MACE-MPA-0 (machine-learned potential) predicts that Mg$_2$CdZn$_3$O$_6$ [P3m1] has a bulk modulus of 113 GPa.
PBEsol predicts that ZrTaN$_2$ [P$\bar{3}$m1] has a bulk modulus of 290 GPa.
PET-MAD-S 1.6 (machine-learned potential) predicts that Mg$_4$H$_7$F [Amm2] has a bulk modulus of 58 GPa.
PBEsol predicts that cubic BaTiO3 [Pm-3m] has a bulk modulus of 180 GPa. Experimentally, BaTiO3 (Pm-3m) has a bulk modulus of 200 GPa (cubic perovskite).
PBE gives Ca$_3$SnS [Pm$\bar{3}$m] (lattice fixed to that of Ca$_3$GeS) a bulk modulus of 44 GPa.
MACE-MPA-0 (machine-learned potential) predicts that La$_2$Ag$_3$Pd$_3$Al$_4$ [Amm2] has a bulk modulus of 84 GPa.
PET-OMat-S (machine-learned potential) gives CaZrCo$_{10}$ [P6/mmm] a bulk modulus of 137 GPa.
PBEsol gives Cu$_7$Ni [Fm$\bar{3}$m] a bulk modulus of 173 GPa.
PET-OMat-S (machine-learned potential) gives MgNiF$_4$ [Cmmm] a bulk modulus of 99 GPa.
PET-OMat-S (machine-learned potential) predicts that FeNi$_4$S$_8$ [R$\bar{3}$m] has a bulk modulus of 60 GPa.
PET-OMAD-S (machine-learned potential) predicts that Cs$_2$HgGeCl$_6$ [Amm2] has a bulk modulus of 23 GPa.
PET-OMAD-S (machine-learned potential) gives Ga4PAs2Sb [I-42m] a bulk modulus of 63 GPa.
LDA predicts that antiperovskite Sc3BIn [Pm-3m] has a bulk modulus of 87 GPa.
PET-MAD-S 1.6+D3(BJ) (machine-learned potential) gives InAl$_2$F$_9$ [P4/mmm] a bulk modulus of 118 GPa.
PBE+D3 gives ordered AlSe$_{0.5}$S$_{0.5}$ [P$\bar{6}$m2] a bulk modulus of 33 GPa.
r2SCAN predicts that MgHg$_2$STe$_2$ [P3m1] has a bulk modulus of 43 GPa.